{"compound": "LuNi2TaO6", "space_group": "R3", "method": "PBEsol+U", "net moment [μB per atom]": 0.0}